Computed values

compound & space group & case & theory & remark & m$_{e}$* [m_e] \\
\hline
gallium orthoniobate & No. 109 & - & r2SCAN+rVV10 & - & 1.15 \\
Sr2CaPbSe4 & P2/m & - & DFT (r2SCAN) & doubtful & 0.32 \\
GaAlS$_{2}$Se & No. 8 & - & MS-PBEl & doubtful & 0.28 \\
ordered Mg$_{0.5}$Hg$_{0.25}$Zn$_{0.25}$Se & No. 121 & - & DFT (PBEsol) & - & 0.11 \\
ordered Zr$_{0.5}$Ti$_{0.5}$S$_{2}$ & No. 10 & sheet, 2-layer & r2SCAN+D3(BJ) & - & 0.51 \\
ordered GaSe$_{0.5}$S$_{0.5}$ & - & sheet & DFT (PBEsol) & - & 0.21 \\
Be$_{2}$SiCN$_{4}$ & No. 82 & - & SG4 & - & 0.38 \\
MgAg$_{2}$SiS$_{4}$ & No. 42 & - & HLE17 & - & 0.32 \\
zinc tantalate & No. 12 & - & DFT (r2SCAN) & doubtful & 0.93 \\
ordered Ba$_{1.5}$Ca$_{0.5}$Ag$_{2}$SeTeF$_{2}$ & No. 107 & - & DFT (r2SCAN) & - & 0.31 \\
ZrHf$_{2}$S$_{6}$ & No. 162 & - & rMS-RPBEl & - & 0.63 \\
ordered GaP$_{0.4}$As$_{0.4}$Sb$_{0.2}$ & No. 5 & - & DFT (PBEsol) & - & 0.05 \\